With r²SCAN, we obtain for wurtzite-stannite Cu₂ZnGeS₄ (Pmn2₁) (ε_[010] = +1.6%, uniaxial) a volume of 18.6 A^3/atom. Calculations on AgCuAl₂Te₄ (I4̄) with SG4 yield a volume of 28.2 A^3/atom. Calculations on LiSc₂BiO₆ (R3) ((0001) in-plane biaxial strain of -2.25%) with HSE yield a volume of 11.6 A^3/atom. Calculations on CdBi₂S₄ (R3̄m) with r2SCAN+D3(BJ) yield an electron effective mass m* of 0.24 m_0. With GGA-PBEsol, we obtain for InAl₃P₃Sb (Pmm2) (ε_[001] = +1%, uniaxial) an elastic strain energy of 0.478 meV per atom and a uniaxial stress (+ tensile, − compressive) of 0.665 GPa. Calculations on TaWMoS₆ (Cm) ((001) in-plane biaxial strain of +1%) with rev-vdW-DF2 yield a DOS near E_F (about ±0.2 eV) of 0.329 states/eV per atom, an elastic strain energy of 1.310 meV per atom and a mean in-plane stress σ_∥ (positive = tensile) of 1.316 GPa. Calculations on BaZrF6 (Fm-3m) (-0.75% biaxial strain in the (110) plane) with HSE06+BSE yield a binding energy E_bind of the lowest momentum-direct exciton of 3.844 eV, an E_opt (first bright exciton) of 6.322 eV, a threshold energy for strong absorption (10 per micrometer) of 6.718 eV, a spectral reflectance at 589 nm of 3.369 % and a n(589 nm) of 1.450. With GGA-PBEsol, we obtain for ScRh4Al3 (R-3m) an elastic stiffness c33 of 329.4 GPa, an elastic stiffness c44 of 95.25 GPa, a Hill-averaged Poisson ratio of 0.286, an aggregate compressional wave velocity V_P of 6.350 km s⁻¹, a v_t (polycrystal) of 3.479 km s⁻¹ and an elastic-constant Debye temperature T_D of 480.9 K. Calculations on BaSiO₃ (R3̄m) ((0001) in-plane biaxial strain of -0.75%) with HSE03 yield a theoretical lowest direct band-gap energy E_dir of 5.587 eV. With r2SCAN+SOC, we obtain for V₆CSb (R3̄) (remark: doubtful: it includes the strain energy of another functional's geometry) an E_f of -0.16 eV atom⁻¹. With SevenNet-0 (machine-learned potential), we obtain for Zr₃NO (R3̄) an E_f of -1.73 eV atom⁻¹. With HSE, we obtain for Cr₂Te₂BrI (Pmm2) (ferromagnetic configuration) a theoretical band gap of 0.00 eV. Calculations on In₂TiTe₃ (P2₁/m) with r2SCAN+rVV10 yield a volume of 29.0 A^3/atom. With GGA-PBEsol, we obtain for CsCoS₂ (R3m) (remark: without LO-TO splitting) a highest-frequency Γ mode without LO–TO splitting of 342 cm-1. Calculations on K₅AgO₂Te (P4/mmm) with HSE yield a bulk modulus of 23 GPa. As measured, ScYO3 (amorphous) has a band gap of 6.0 eV (film). Calculations on ScYO3 (R-3) with SCAN yield a theoretical band gap of 4.90 eV. Calculations on TaPtSi (Cmcm) with PET-OMat-S (machine-learned potential) yield a lowest zone-centre optic mode frequency (negative when imaginary) of 34.32 cm-1. With r²SCAN, we obtain for CaLaZn (I4mm) (ε_[100] = +1.6%, uniaxial) a DOS near E_F (about ±0.2 eV) of 0.885 states/eV per atom, an average electron speed at the Fermi level of 2.751 10⁵ m/s, an elastic strain energy of 1.272 meV per atom and a uniaxial stress (+ tensile, − compressive) of 0.737 GPa. Calculations on Ca2MgCo2 (Immm) with r²SCAN (remark: doubtful: it relaxed to a cell whose proportions differ from the given one's by over 8%) yield an E_f of 0.22 eV atom⁻¹. With GGA-PBEsol, we obtain for CoPtNiSi₃ (Pmm2) (remark: without LO-TO splitting) a highest-frequency Γ mode without LO–TO splitting of 399 cm-1. With SevenNet-l3i5 (machine-learned potential), we obtain for ZnIrH6 (R-3) (remark: doubtful: it relaxed to a cell whose proportions differ from the given one's by over 8%) a bulk modulus of 29 GPa. With GGA-PBEsol, we obtain for Ta₃Co₇NiAl (P3m1) a net magnetic moment μ of 0.18 Bohr magnetons per atom. With r²SCAN, we obtain for Ti₃Sn (Cmcm) a DOS near E_F (about ±0.2 eV) of 0.890 states/eV per atom. With PET-MAD-S 1.6+D3(BJ) (machine-learned potential), we obtain for NOClF₄ (I4cm) (at 1 gigapascals) a volume of 13.3 A^3/atom. Calculations on Ti₄PbSn (P6̄m2) (lattice parameters set to Ti₄GaSn values) with r²SCAN yield a spectral reflectance at 589 nm of 51.76 %, a n(589 nm) of 3.486, an extinction coefficient at 589 nm of 2.963, a n(193 nm) of 2.005 and an extinction coefficient at 193 nm of 2.008. With r²SCAN, we obtain for Ir₃PbB (R3̄m) a DOS near E_F (about ±0.2 eV) of 0.272 states/eV per atom. With AM05+U, we obtain for ZnAl₂SnN₄ (P1) (remark: doubtful: it includes the strain energy of another functional's geometry) a ΔE relative to the Pm ordered structure (46% unlike pairs) of -3.823 meV per atom. With rVV10, we obtain for C₆H₉N₃S₂ (P2₁) (at 0.5 gigapascals) a theoretical lowest direct band-gap energy E_dir of 1.714 eV. With HSE, we obtain for Zr2Ti2Fe2As3 (P1) (remark: doubtful: it includes the strain energy of another functional's geometry) an E_f of -0.54 eV atom⁻¹. With rVV10, we obtain for IrCo3Ni (Imm2) (+2% biaxial strain in the (010) plane, other dimensions held) a net magnetic moment μ of 0.00 Bohr magnetons per atom. With DFT-LDA, we obtain for CsReCl₆ (R3̄m) (at 1 gigapascals) a DOS near E_F (about ±0.2 eV) of 0.619 states/eV per atom, a degree of spin polarisation around E_F of 87.33 % and a max. atomic spin moment m_s of 1.440 μ_B. With GGA-PBEsol, we obtain for Mn₃Ni₂ (P4/mmm) (remark: doubtful; without LO-TO splitting) a highest-frequency Γ mode without LO–TO splitting of 270 cm-1.